DFT results

| formula | space group | system | method | result | observed |
|---|---|---|---|---|---|
| orthorhombic Cu2O | #67 | neutral interstitial Li (Li_i), biaxially strained by +2.4% in the (110) plane, cell of 24 atoms | PBE | calculated largest gap near EF 0.413 eV; calculated energy of the lowest unoccupied state relative to the highest occupied state 0.000 eV | undoped Cu2O (phase not stated): band gap = 2.1 eV (low temperature, from exciton series, optical absorption) |
| 3R-MoS2 | R3m | In substituting for Mo, 1 in 12 | r2SCAN+D3(BJ) | calculated largest gap near EF 0.694 eV; calculated energy of the lowest unoccupied state relative to the highest occupied state 0.000 eV | - |
| trigonal GaAlB4N6 | #156 | Pb replacing Al (PbAl), 1-in-4 replacement | PBE | calculated largest gap near EF 1.026 eV; calculated energy of the lowest unoccupied state relative to the highest occupied state 0.394 eV | - |
| Hf2SnS6 | - | neutral Sn-on-S antisite defect (SnS) (next to 2 Hf and 1 Sn) in a sheet, cell size N_atoms = 27 | HSE06 | calculated largest gap near EF 0.971 eV | - |
| rhombohedral In2AlGaS6 | #146 | - | HSE06@PBE | calculated largest gap near EF 1.591 eV; calculated energy of the lowest unoccupied state relative to the highest occupied state 1.591 eV | - |
| monoclinic MgSiO3 | #12 | Al replacing Si (AlSi), 16.7% Al-doped | rev-vdW-DF2 | calculated largest gap near EF 4.647 eV; calculated energy of the lowest unoccupied state relative to the highest occupied state 0.000 eV | undoped MgSiO3 (enstatite, Pbca): band gap = 8.8 eV (300 K, normal-incidence specular reflectance) |
| orthorhombic MgZn5Se6 | #25 | neutral vacant Zn site (VZn) (site 2 of 3), cell size N_atoms = 24 | revPBE+D3 | calculated largest gap near EF 1.723 eV; calculated energy of the lowest unoccupied state relative to the highest occupied state 0.000 eV | - |
| tetragonal Ag2AlGaS4 | #82 | - | WC | calculated largest gap near EF 1.395 eV; calculated energy of the lowest unoccupied state relative to the highest occupied state 1.395 eV | - |
| Mg2Pb2SSe3 | P1 | - | mBJ | calculated largest gap near EF 1.443 eV; calculated energy of the lowest unoccupied state relative to the highest occupied state 1.443 eV | - |
| Lu2TaNbO8 | P2 | neutral Nb-on-Lu antisite (site 2 of 2), 24-atom cell | PBEsol | calculated largest gap near EF 2.880 eV; calculated energy of the lowest unoccupied state relative to the highest occupied state 0.000 eV | - |
| trigonal Mg2ZnO3 | #164 | (0001) biaxial strain ε = +3% (a {111} plane of the underlying cubic structure) | PBE | calculated largest gap near EF 2.882 eV; calculated energy of the lowest unoccupied state relative to the highest occupied state 2.882 eV | - |
| BiSbTe3 | - | two-dimensional crystal | HSE06@PBE | calculated largest gap near EF 1.192 eV; calculated energy of the lowest unoccupied state relative to the highest occupied state 1.192 eV | - |